DFT results

| formula | functional | remark | result |
|---|---|---|---|
| Si–CH₂–Si dimer with HS on the left and NH₂ on the right at −1% applied strain | r²SCAN ΔSCF with a full core hole | - | ΔBE(Si 2p, left atom) 0.87 eV; shift in 2p binding energy of the Si atom on the right 0.69 eV |
| wurtz-kesterite ZnCu₂SiS₄ | PET-MAD corrected by r²SCAN, by classical dynamics | an upper limit | base-10 logarithm of the tracer self-diffusion coefficient of copper at 600 K with no defects introduced (value or upper bound) -8.28 log₁₀ of cm²/s; log10 partial ionic conductivity of copper at 600 K with no defects introduced (DFT-corrected force-field MD, value or upper bound) -3.66 S/cm |